| Crystal | Space group | System | Functional | Remark | Result | experimental value |
|---|---|---|---|---|---|---|
| InGaZnO4 | P2/m | osmium dopant on a gallium site (OsGa), cations ordered, energetically most favourable configuration at each charge | r2SCAN | the supercell may bias an open shell's anisotropy; not checked against measurements | formation energy shift per percent of tensile biaxial (001) strain, q = +2, at EF = EV 33 meV/%; linear coefficient of E_f(ε) for uniaxial stress in the [100] direction, ε > 0 in tension, charge state +2, εF at the VBM 1 meV/% | - |
| bare TiN(100) | - | trimethylamine adsorbed, 1.16 nm² cell, gas at 10 Pa | transition-state theory on optB88-vdW//r2SCAN+rVV10 | not checked against measurements | log10 of the equilibrium site occupancy (fraction of sites) by the intact molecule at 250 °C, neglecting reactions -3.1 | - |
| beta-Si3N4 | - | interstitial silver (Ag_i), overall spin moment 1 μB when the defect charge is -2, 0 μB when it is -3 | DD-r2SCAN | one charge is never the lowest (negative U) | charge-state transition level (−3/−2) referenced to the VBM 5.93 eV; charge-state transition level (−3/−2) under the CBM 1.02 eV | - |
| Ba | Im-3m | - | RPBE | the structure isn't fully relaxed | cell parameter a 5.155 angstrom | a = 5.023 Å (α, bcc, 298 K) |
| amorphous In-Ga-Zn oxide (In:Ga:Zn = 10:1:1) | - | O atom (bonded to 3 In and 1 Zn; 3.13 Å from the defect) at interstitial H (charge +1; as a hydroxyl; nearest metals In at 2.6 Å, In at 2.6 Å, In at 3.0 Å, In at 3.1 Å and In at 3.2 Å) | HSE06 on r2SCAN geometries | such values missed their lab check; a learned potential made the glass; includes a lasting rearrangement of the glass | C_Q(¹⁷O) 2.31 MHz | - |
| a-In2O3 | - | O atom (bonded to 4 In; 3.62 Å from the defect) at interstitial H (charge -1; as a hydroxyl; nearest metals In at 2.7 Å, In at 2.9 Å, In at 2.9 Å, In at 3.0 Å and In at 3.2 Å) | HSE06 on r2SCAN geometries | such values missed their lab check; a learned potential made the glass; the structure isn't a minimum in HSE06; it may ionize in a larger cell; metals trap two of the electrons, and in HSE06 such forms are almost never as stable as charge +1; includes a lasting rearrangement of the glass | C_Q(¹⁷O) 2.17 MHz | - |
| CH2NH on the silicon-terminated IrSi(011) surface, Miller index referred to axes b < a < c | - | - | rev-vdW-DF2 | - | ΔE_ZPE upon adsorption 0.1 eV; net atoms-in-molecules (AIM) charge of the adsorbate -1.12 e; adsorption-induced work function change at a coverage of one adsorbate per 1.57 nm² -0.34 eV; highest-frequency harmonic mode of the adsorbate 3359 cm-1 | - |
| the gas-phase oxidative addition W(CO)5 + CH4 → WH(CH3)(CO)5 | - | - | ωB97X-D3(BJ) | - | Hirshfeld charge of W in the first reactant 0.13 e; reacting C-H bond distance in reactant 2 1.10 angstrom; Mayer's bond order for the reacting carbon-hydrogen bond in the second-listed reactant 1.00; carbon partial charge in reactant 2 (Hirshfeld scheme) -0.17 e | - |